Simulation summary

Crystal	Symmetry	Case	Functional	Remark	Result
ordered Ge0.5Si0.5O2	No. 65	fixed SnSiO4 cell	RPBE+U	-	harmonic average of the effective mass of holes over crystal directions 1.536 m₀
ordered RbBr0.75Cl0.25	No. 229	-	DFT (PBEsol)	-	harmonic average of the effective mass of holes over crystal directions 1.064 m₀; polycrystalline shear modulus in the Voigt-Reuss-Hill approximation 10.14 GPa; polycrystalline Young's modulus (Hill) 25.53 GPa; elastic stiffness c11 38.65 GPa; elastic stiffness c12 7.15 GPa
Al4P2AsSb	No. 25	P = 6 GPa	DFT (LDA)	doubtful: the gap is so narrow that the bands may be inverted	harmonic average of the effective mass of holes over crystal directions 0.355 m₀
TiBaCO	No. 156	-	PW91	-	harmonic average of the effective mass of holes over crystal directions 1.907 m₀
ScH2F	No. 123	-	AM05	-	harmonic average of the effective mass of holes over crystal directions 0.643 m₀; polycrystalline shear modulus in the Voigt-Reuss-Hill approximation 20.63 GPa; polycrystalline Young's modulus (Hill) 55.10 GPa; elastic stiffness c11 113.9 GPa; elastic stiffness c12 4.93 GPa
CSiO4	No. 44	P = 7.5 GPa	DFT (PBE)	-	harmonic average of the effective mass of holes over crystal directions 1.587 m₀
PtSnS4	No. 12	+3% (001) biaxial strain, out-of-plane dimension fixed	PBE+D3(BJ)	doubtful	harmonic average of the effective mass of holes over crystal directions 0.760 m₀
HfTiO4	I-4m2	+1.5% shear strain between [110] and [001]	DFT (PBE)	doubtful	harmonic average of the effective mass of holes over crystal directions 2.574 m₀
CsLuTi2O6	Amm2	-	mBJ	-	harmonic average of the effective mass of holes over crystal directions 1.868 m₀
ScGa3O6	Cm	+2% biaxial strain in the (001) plane	DFT (r2SCAN)	doubtful	harmonic average of the effective mass of holes over crystal directions 2.475 m₀
AlInO3	No. 161	(11-20) biaxial strain, ε = +1%	BLYP+D3	-	harmonic average of the effective mass of holes over crystal directions 2.675 m₀
Zn3WN4	Pmn21	-1.2% biaxial strain in the (100) plane	DFT (PBEsol)	-	harmonic average of the effective mass of holes over crystal directions 1.346 m₀; strain energy Es 2.931 meV per atom; average in-plane normal stress (+ tensile, − compressive) -3.050 GPa
Zn2CdS3	No. 156	(0001) biaxial strain, ε = +0.8%	DFT (PBEsol)	-	harmonic average of the effective mass of holes over crystal directions 0.449 m₀; strain energy Es 0.873 meV per atom; average in-plane normal stress (+ tensile, − compressive) 1.006 GPa
RbNaLi2O2	Pmn21	+2.4% uniaxial strain along [001], other dimensions held	DFT (PBEsol)	-	harmonic average of the effective mass of holes over crystal directions 1.828 m₀; strain energy Es 0.418 meV per atom; stress along the uniaxial loading direction (positive for tension) 0.614 GPa
orthorhombic MgSiN2	Pna21	-1% biaxial strain in the (010) plane	PBE+D3	-	harmonic average of the effective mass of holes over crystal directions 1.387 m₀
Mg7SSe6	Imm2	-	PBE+D3(BJ)	-	harmonic average of the effective mass of holes over crystal directions 0.826 m₀
YLa5O9	No. 146	-	rSCAN	doubtful	harmonic average of the effective mass of holes over crystal directions 1.998 m₀
tetragonal BaO2	No. 139	+1.8% shear, axes [001] and [100]	LAK	-	harmonic average of the effective mass of holes over crystal directions 2.942 m₀; strain energy Es 0.493 meV per atom; shearing stress (τ) 0.561 GPa
Al2Ga3InN6	No. 8	-	DFT (PBEsol)	-	harmonic average of the effective mass of holes over crystal directions 0.548 m₀
LuCuNCl	P3m1	-	DFT (PBE)	-	harmonic average of the effective mass of holes over crystal directions 1.963 m₀
Na2WO4	Fd-3m	+2.4% biaxial strain in the (001) plane	DFT (PBE)	-	harmonic average of the effective mass of holes over crystal directions 4.410 m₀; strain energy Es 4.265 meV per atom; average in-plane normal stress (+ tensile, − compressive) 2.043 GPa
TiHfSr2O6	No. 123	-	DFT (PBE)	doubtful	harmonic average of the effective mass of holes over crystal directions 1.367 m₀
Zn3SSe2	Cmc21	-1.5% biaxial strain in the (100) plane	DFT (PBEsol)	-	harmonic average of the effective mass of holes over crystal directions 0.339 m₀; strain energy Es 4.008 meV per atom; average in-plane normal stress (+ tensile, − compressive) -1.768 GPa
SnGe2SiO8	No. 65	-	DFT (PBE)	-	harmonic average of the effective mass of holes over crystal directions 1.456 m₀